First-principles data

We ran r2SCAN+rVV10 on the reaction La-O-H* + Zr(NMe2)4 → La-O-Zr(NMe2)3* + HNMe2 (next cycle's ligand exchange; following O-H* + LaCp3 → O-La(C5H5)2* + CpH and then O-La(C5H5)2* + H2O → O-La(C5H5)(OH)* + CpH and then O-La(C5H5)(OH)* + H2O → O-La(OH)2* + CpH; the grafted La is bonded to two O and two OH of the surface) on SiO$_2$(101) (α-cristobalite, 4.9 single silanols/nm²) (A$_{cell}$ = 1.63 nm²) (remark: the starting surface has a lower form) and found that its highest occupied level of the slab (before the step, relative to vacuum) is -7.07 eV, its lowest unoccupied level of the slab (before the step, relative to vacuum) is -1.37 eV and its change in the cell's outward dipole (at the transition state, from the surface before the step) is 0.45 e Å.
We ran harmonic transition-state theory on RPBE//rev-vdW-DF2 on SiH$_3$Cl* → SiH$_2$Cl* + H* on CoSi(100) (Co/Si-terminated) with 2.6 nm⁻² of preadsorbed acetylacetonate (1.56 nm² cell, acac: acetylacetonate) (remark: the barrier may be too high, as the path starts above the reactants' lowest state; the reactant is unbound in this method, so this means little) and found that its log10 of the forward rate constant in s⁻¹ (200 °C) is 7.2, its log10 of the forward rate constant in s⁻¹ (300 °C) is 8.3 and its log10 of the forward rate constant in s⁻¹ (400 °C) is 9.1.
When boron at an interstitial site (B$_\text{i}$) in ordered Mg$_{0.5}$Zn$_{0.5}$Se in P$\bar{4}$m2 (ordered alloy) is calculated with r2SCAN+rVV10 with HSE06 band edges (remark: a lower state may be missing), the highest stable charge is 3 e and the lowest stable charge is -1 e.
We ran hybrid DFT (HSE06) on interstitial H near the interface of amorphous HfO2 on amorphous SiO2 (4.0 Å into the amorphous HfO2 from interface 1, bonded to 1 O at charge +2, bonded to 3 Hf at charge -1) (remark: one site in one model; the H stays a proton, with its electrons on the stack's own atoms; this method missed its lab check) and found that its isotropic Hf-177 hyperfine coupling of the atom with the most spin (charge state 0) is 77.2 MHz.
We ran hybrid DFT (HSE06) on an As dangling bond with mixed Al/Ga/In back bonds (one of each) near the As-terminated In₀.₅Ga₀.₅As(001)/Al₂O₃ interface (1.0 Å into the In0.5Ga0.5As from interface 2, the lower As-terminated (001) face of In0.5Ga0.5As against Al2O3, total charge 0, reaction: As-H + HCl → As-Cl + H2) (remark: one path at one site in one model; an end point may not be fully relaxed; not checked against measurements) and found that its energy of the initial state relative to the neutral passivated site alone and HCl in the gas is 1.56 eV and its reaction energy from separated reactants to separated products is 0.43 eV.
We ran PBEsol ΔSCF on r2SCAN+rVV10 geometries on a C atom (bonded to N and 3 C; one of 2 alike) of intact adsorbed Mo(NtBu)2(NMe2)2 on clean Cu(111) (surface coverage 0.67 nm⁻²) (remark: not checked against measurements) and found that its core-level C 1s binding-energy shift (relative to C bonded to N and 3 C in gaseous Mo(NtBu)2(NMe2)2, after adding the adsorbate-free surface's work function) is 0.08 eV.
We ran rev-vdW-DF2 on the band of the bend of OH bonded to Si (one mode per cell) at the reacting site after the step O-Si(SiCl3)Cl2* + H2O → O-Si(SiCl3)Cl(OH)* + HCl (earlier: Si2Cl6 binds at O-H and loses Cl as HCl; SiCl3 = trichlorosilyl) on amorphous InGaZnO4 with 6.9 OH per nm² (1.2 nm² cell) (remark: not checked against measurements; one small patch, and a learned potential made the glass; the product may have lower forms) and found that its infrared intensity (per cell, field normal to the surface) is 36 km/mol.
We ran r2SCAN+rVV10 on Mg-doped polar orthorhombic Hf$_{0.5}$Zr$_{0.5}$O$_2$ (Pca2₁) with Mg on 6.25% of cation sites and charge-compensating vacancies on 3.12% of O sites (in-plane cell vectors of the polar phase's (111) plane scaled by +2% biaxial strain, own orientation of lowest energy, one special quasi-random Hf$_{15}$Zr$_{15}$Mg$_2$O$_{62}$ cell) (remark: not checked against measurements) and found that its energy relative to the polar Pca21 film is -0.2 meV per formula unit.
We ran r2SCAN+rVV10//rev-vdW-DF2 on the reaction Mo(N(CH3)2)4* + H* → Mo(N(CH3)2)3* + HN(CH3)2* on Mo(321) precovered with 10.8 H per nm² (slab cell with a surface area of 1.67 nm²) (remark: the same calculation in rev-vdW-DF2 missed its lab check on clean surfaces' barriers; the clean surface was searched harder than the layer; only an estimate, as no saddle converged; the clean surface's cell may differ in width; the clean surface's value is doubtful) and found that its energy of the transition state less that on the clean surface, both relative to the gas is 2.00 eV.
When a Ru atom (bonded to 7 C, and to 3 Pd of the surface) of intact adsorbed Ru(EtCp)2 on clean Pd(111) (surface coverage 0.95 nm⁻²) is calculated with RPBE ΔSCF on r2SCAN+rVV10 geometries (remark: not checked against measurements; partly dissociated, with a bond stretched by over 18%; less sure for a transition metal in a compound), the core-level Ru 3d5/2 binding-energy shift (relative to Ru bonded to 10 C in gaseous Ru(EtCp)2, after adding the adsorbate-free surface's work function) is -0.50 eV.
We ran ωB97M-V/SMD//B3LYP-D4 on the first transition state in the aqueous cleavage of the Si-O bond of SiF3-OAl(OH)3⁻ (a cluster model of a silicate of Al) by HF (3 further explicit waters, etchant at 1 mol/L, associative path; at this point: Si-F forms) and found that its Si-O Wiberg bond order (bond to the leaving group) is 0.86, its intrinsic atomic orbital charge on the central Si is 2.07 e, its intrinsic atomic orbital charge on the leaving O is -1.06 e and its Si-F Wiberg bond order (forming bond) is 0.17.
When Al(N(CH3)2)I2 adsorbed on Al/Cu-terminated η2-CuAl(001) (axes b < c < a) is calculated with rev-vdW-DF2 (remark: this method missed its lab check on binding energies), the harmonic free energy of adsorption at 10 Pa (200 °C) is -1.30 eV, the harmonic free energy of adsorption at 10 Pa (300 °C) is -1.00 eV and the harmonic free energy of adsorption at 10 Pa (400 °C) is -0.70 eV.
We ran PBEsol on HSE06 geometries on a titanium-for-gallium substitution paired with a germanium-for-gallium substitution (Ti$_\text{Ga}$–Ge$_\text{Ga}$) in monoclinic Ga$_2$O$_3$ (charge +1, spin 1/2, on the Ga site with 4 O at a mean 1.84 Å and the Ga site with 6 O at a mean 2.00 Å, about C1 symmetry, nucleus: Ga with 6 O at 1.93 to 2.07 Å, 3.05 Å from the atom with the most spin) and found that its quadrupole coupling eQVzz/h of ⁶⁹Ga is 7.29 MHz and its net spin on the atom (in its Voronoi cell) is 0.015 electrons.
When the gas-phase insertion SiBr4 + GeH2 → GeH2BrSiBr3 is calculated with CCSD(T)//ωB97X-D3(BJ) (remark: the same calculation in ωB97M-V missed its lab check on activation energies; its basis overbinds saddles with such heavy atoms, so the barrier is probably too low), the activation enthalpy at 298 K (from separated reactants, singlet path) is -1.3 kJ/mol.
We ran r2SCAN+rVV10 on wurtzite ZnO with Ce on 2.08% of the cation sites and compensating vacancies on 2.08% of the cation sites (stress-free, one quasi-random Zn46CeO48 cell, uniform polarization reversal through the layered hexagonal structure) and found that its volume per cation site (at the transition state) is 22.43 Å³, its c/a ratio (at the transition state) is 1.307 and its computed band gap (at the transition state) is 1.42 eV.
When an O atom (bonded to 1 In and 3 Zn at 1.93 to 2.19 Å) in In-Zn-O in the amorphous phase (In:Zn at. ratio 1:1) (non-defective cell, melt-quench realization 5) is calculated with DFT (r2SCAN) (remark: such values missed their lab check; a learned potential made the glass), the quadrupole coupling C_Q of ¹⁷O is 2.40 MHz and the field-gradient asymmetry η is 0.84.
We ran DFT (r2SCAN) on In$_2$O$_3$:B (Ia-3, [B] = 9.5×10²⁰ cm⁻³, 3.12% of In sites) (neutral dopants in a periodic cell, adjacent to 6 O, pure-host r2SCAN lattice, point group 1 at the site) (remark: not checked against measurements; another form is close in energy, and other methods may prefer it) and found that its linear lattice strain per dopant density is -1.62 Å³ and its computed change in the band gap from the dopants' lattice strain alone is 0.026 eV.
We ran ωB97M-V//ωB97X-D3(BJ) on the reactant complex of the gas-phase oxidative addition Rh(C2H4)(acac) + HBr → RhH(C2H4)(acac)Br (singlet; acac: acetylacetonate) (remark: not checked against measurements) and found that its enthalpy at 298 K relative to the separated reactants is -73.0 kJ/mol.
We ran hybrid DFT (HSE06) on W on Hf's site next to interstitial H in HfZrO4 in Pc (net spin 2 μB at charge +1 and 1 μB at charge 0, in a metastable form at charge +1) (remark: a lower electronic state was found; one vibration describes it poorly; from an extrapolated curve; such barriers missed their lab check, and real ones can be far lower) and found that its classical capture barrier from the configuration-coordinate curves (electron capture at charge +1) is 0.05 eV and its Marcus capture barrier (electron capture at charge +1) is 0.05 eV.
We ran rev-vdW-DF2 on subsurface interstitial Cl under the Si/Ti-terminated Ti5Si3(0001) surface (2.1 Cl atoms/nm², most stable site up to 2.15 Å deep) (remark: run without spin, though it may be magnetic) and found that its largest displacement of a host atom is 0.19 Å and its strain energy of the host lattice is 0.44 eV.
When Hf(MeCp) adsorbed on Hf/N-terminated HfN(100) is calculated with rev-vdW-DF2, the shortest bond from adsorbate Hf to surface N is 2.12 Å, the shortest bond from adsorbate Hf to surface Hf is 3.12 Å, the longest Hf-C bond length within the adsorbate is 2.54 Å and the longest C-C bond length within the adsorbate is 1.50 Å.
We ran LAK on the Pd-In compound Pd$_2$In in Pnma (remark: not checked against measurements) and found that its ballistic conductance per area (across the (001) plane) is 0.672 ×10¹⁵ S/m², its ballistic conductance per area (across the (100) plane) is 0.460 ×10¹⁵ S/m², its ballistic conductance per area (across the (010) plane) is 0.613 ×10¹⁵ S/m², its ballistic conductance per area (across the (110) plane) is 0.565 ×10¹⁵ S/m², its ballistic conductance per area (across the (101) plane) is 0.513 ×10¹⁵ S/m² and its ballistic conductance per area (across the (011) plane) is 0.667 ×10¹⁵ S/m².
When Be-Si co-doped h-BN-like GaN (16.7% Be, 16.7% Si of cation sites), constrained to be planar (unstressed, disorder represented by a single Ga$_{32}$Be$_8$Si$_8$N$_{48}$ quasirandom cell) is calculated with r2SCAN+rVV10 (remark: not checked against measurements), the energy relative to the wurtzite phase is 489.0 meV per formula unit.
When the reaction ZrCpCl3* + H* → ZrCpCl2* + HCl* on Si-terminated ZrSi2(021) (axes c < a < b) is calculated with harmonic transition-state theory on optB88-vdW//rev-vdW-DF2 (remark: the same calculation in rev-vdW-DF2 missed its lab check on barriers; the barrier may be too low, as DFT didn't follow the whole path), the log10 of the forward rate constant in s⁻¹ (200 °C, per site at unit coverages) is -7.1, the log10 of the forward rate constant in s⁻¹ (300 °C, per site at unit coverages) is -3.5, the log10 of the forward rate constant in s⁻¹ (400 °C, per site at unit coverages) is -1.0 and the log10 of the backward rate constant in s⁻¹ (300 °C, per site at unit coverages) is 5.4.
When the Al-terminated NiAl(100) slab with one Hf atom substituted for Al in its uppermost atomic plane is calculated with BEEF-vdW on rescaled rev-vdW-DF2 geometries (remark: the same calculation in rev-vdW-DF2 missed its lab check on pure metals; the clean slab may be magnetic), the substitution energy (Hf taken from solid Hf, Al returned to solid Al) is 0.21 eV.
When the CH$_3$CH(CH$_3$)OH* → CH$_3$CH(CH$_3$)O* + H* step on the (111) facet of Rh precovered with 1.3 hfac per nm² (1.57 nm² cell, hfac: hexafluoroacetylacetonate) is calculated with harmonic transition-state theory on RPBE//rev-vdW-DF2 (remark: the barrier may be too high, as the path starts above the reactants' lowest state; may be too fast, as any rise to the separated fragments isn't counted), the log10 of the forward rate constant in s⁻¹ (200 °C) is 3.2, the log10 of the forward rate constant in s⁻¹ (300 °C) is 5.0 and the log10 of the forward rate constant in s⁻¹ (400 °C) is 6.3.
When the band of the C-H stretch of CH3 bonded to C (the lower in wavenumber of 2 such; one mode per cell) at the reacting site after the step Pt(MeCp)Me3 → Pt(MeCp)Me2* + Me* on clean Ir(111) (1.0 nm² per periodic cell) is calculated with DFT (PBEsol) (remark: not checked against measurements; other bonds also changed, which the equation doesn't show; the product may have lower forms), the infrared intensity (per cell, field normal to the surface) is 0.0 km/mol.
When interstitial H near the interface of amorphous La2O3 on amorphous HfO2 (0.7 Å into the amorphous La2O3 from interface 1, bonded to 1 O at charge +1, bonded to 1 Hf + 2 La at charge -1) is calculated with HISS (remark: one site in one model; a metastable level in HSE06; not converged with the cell's size; the same calculation in HSE06 missed its lab check), the transition level above valence band of amorphous La2O3 (0/-1) is 1.44 eV.
When a parallel bilayer of CdI2-type ZnBr2 on ZrS2 sliding from AbC AbC to AbC BcA stacking (sites labeled bottom to top, uppercase for anions and lowercase for cations, strained to the same lattice parameter) is calculated with rev-vdW-DF2 (remark: not checked against measurements), the lattice constant is 3.691 Å, the change in the electrostatic potential step (vacuum above minus below) is -37.2 mV and the switchable 2D polarization (half the magnitude of the change in the vertical dipole per area) is 0.164 pC/m.
We ran r2SCAN+rVV10 on a carbon-for-arsenic substitution (C$_\text{As}$) in ordered AlSb$_{0.5}$As$_{0.5}$ in P$\bar{4}$m2 (ordered alloy) and found that its Bader charge of the C atom (defect charge -1) is -2.91 e.
We ran PBEsol on HSE06 geometries on Sr on Hf's site next to interstitial Cu in monoclinic HfO2 in P21/c (charge +2, spin 1/2, about C1 symmetry, nucleus: Sr with 7 O at 2.28 to 2.53 Å, part of the defect, 2.37 Å from the atom with the most spin) and found that its quadrupole coupling eQVzz/h of ⁸⁷Sr is -83.5 MHz and its net spin on the atom (in its Voronoi cell) is 0.019 electrons.
We ran HSE06 on r2SCAN geometries on a Ga atom (bonded to 4 O; 2.45 Å from the defect) at interstitial H (charge -1; as a hydroxyl; nearest metals Ga at 2.3 Å, Ga at 2.4 Å, In at 2.6 Å, In at 2.8 Å and Ga at 3.0 Å) in In-Ga-O in the amorphous phase (In:Ga at. ratio 2:1) (remark: such values missed their lab check; a learned potential made the glass; it may ionize in a larger cell; metals trap two of the electrons, and in HSE06 such forms are almost never as stable as charge +1; includes a lasting rearrangement of the glass) and found that its quadrupole coupling C_Q of ⁷¹Ga is -15.1 MHz.